Compound  Case  Functional  Remark  Result
adsorbate-free anatase TiO2(001)  etch step *TiCl + HCl(g) → *TiCl-Cl + H (on 1 O) (HCl splitting its H-Cl bond; once the site has reacted with 1 HCl), cell area 1.28 nm²  r2SCAN+rVV10  not checked against measurements; the surface is metastable, as it has a lower form  pre-reaction adsorption energy, negative for a bound state -0.38 eV
Si(100)-(2×1) with the dangling bond of each dimer atom saturated by H  band of the bend of BH bonded to B and Si (mixed with the torsion of BH2 bonded to B; wag of BH2 bonded to B; the lower in wavenumber of 2 such; one mode per cell) at the reacting site after the step Si-H* + B2H6 → Si-B2H5* + H2, simulation cell of 1.2 nm²  rev-vdW-DF2  the product may have lower forms  harmonic vibrational wavenumber ν̃ 829 cm-1